In2ScAlN4 (Cmmm) was studied in GGA-PBEsol, where its theoretical smallest valence-to-conduction band gap at the same k-point equals 1.071 eV.

CsGeSb (P3m1) was studied in PET-MAD-S 1.6+D3(BJ) (machine-learned potential), where its atomic volume equals 35 Å³/atom.

InHfS (P4/nmm) was studied in HSE, where its density of states N(E) averaged over approximately EF ± 0.2 eV equals 0.282 states/eV per atom.

Cd2Ge2AsP3 (C2) was studied in HISS, where its hole conductivity effective mass (directional harmonic mean) equals 0.214 m₀ and its mixing energy relative to CdGeP2 and CdGeAs2 in the I-42d structure equals 3.567 meV atom⁻¹.

Al3P2Sb (I-4m2) (on the lattice of Al3P2As) was studied in DFT-LDA, where its lowest Γ-point phonon frequency excluding acoustic modes (imaginary reported as negative) equals 66.92 1/cm.

Within r²SCAN, Rb3NaAuICl2 (Pm) (+0.75% shear strain between [100] and [010]) is found to have a lowest Γ-point phonon frequency excluding acoustic modes (imaginary reported as negative) of 28.57 1/cm.

Within r²SCAN, Ag4SrBa (Immm) is found to have a ΔEf of -0.3 eV per atom.

When unstrained BeSe (zincblende, F-43m) is measured, the smallest direct gap is 5.5 eV (direct gap at zone centre). Within HSE, zinc-blende BeSe (F-43m) (+4.5% shear strain between [001] and [110]) is found to have a theoretical smallest valence-to-conduction band gap at the same k-point of 5.018 eV.